hexagonal Co (P6_3/mmc), decohesion at a (0001) layer of iron atoms substituting for cobalt, Fe areal density 4.78 nm⁻², i.e. 1 per 4 in-plane primitive cells, uncharged cell, interlayer spacing 1.98 Å at the cut; r2SCAN+rVV10 on rescaled PBEsol geometries (remark: the same calculation in PBEsol missed its lab check); change in the relaxed work of separation per Fe atom (its segregation energy from the crystal to the new surface, negative if it embrittles) 0.06 eV; relative change in the relaxed work of separation (from the pure crystal's) 0.9 %